Compound & Symmetry & System & Method & Remark & Result \\
\hline
zirconium(IV) sulfide & - & two-dimensional (2D) nanosheet, on the lattice of TiS2 & PBE & doubtful: the gap is so narrow that the bands may be crossed or inverted & calculated direct band gap 1.087 eV \\
ordered BaZr0.5Hf0.5O3 & No. 225 & - & AM05 & doubtful: it includes the strain energy of another functional's geometry & formation enthalpy -3.28 eV per atom \\